Simulation summary

crystal, case, functional, remark, result
OH-terminated α-cristobalite SiO2(101) with 4.9 single Si-OH groups per nm², "band of the antisymmetric deformation of CH3 bonded to In (4 modes per cell) at the reacting site after the step Hf-O-H* + InMe3 → Hf-O-InMe2* + CH4 (earlier: HfCl4 binds at O-H and loses Cl as HCl, then H2O replaces the grafted group's Cl with OH, releasing HCl (three times)), cell covering 1.6 square nanometres", rev-vdW-DF2, such values missed their lab check in r2SCAN+rVV10; the product may have lower forms, intensity-weighted ⟨ν̃_harm⟩ 1404 cm-1
aminated monoclinic HfO2(001) with 3.8 bridging NH2 and 3.8 bridging OH per nm², "band of the symmetric Hf-N stretch of NH bonded to two Hf and Mo (mixed with the antisymmetric Hf-O stretch of O bonded to two Hf and Mo; one mode per cell) at the reacting site after the step N-H* + MoO2Cl2 → N-MoO2Cl* + HCl, cell covering 1.1 square nanometres", PBEsol, "such values missed their lab check in r2SCAN+rVV10; the product may have lower forms; less sure, as it couples to atoms that were held", harmonic wavenumber 483 cm-1